Simulation summary

Compound & Space group & Method & r2SCAN band gap without spin-orbit coupling [eV] \\
\hline
orthorhombic Tl2K2RbCl5 & Immm & r2SCAN meta-GGA & 3.82 \\
FrTlI2 & R-3m & r2SCAN meta-GGA & 3.29 \\
orthorhombic ZnCaBaO3 & Cmcm & r2SCAN meta-GGA & 3.36 \\
orthorhombic NaAtO2F2 & Cmcm & r2SCAN meta-GGA & 4.19 \\
monoclinic CuYSe2 & C2/m & r2SCAN meta-GGA & 1.41 \\
monoclinic TaScBa2S6 & P21/c & r2SCAN meta-GGA & 1.09 \\
β-Pb3P2O8 & - & r2SCAN meta-GGA & 3.85 \\
orthorhombic Fr2S2 & Immm & r2SCAN meta-GGA & 1.71 \\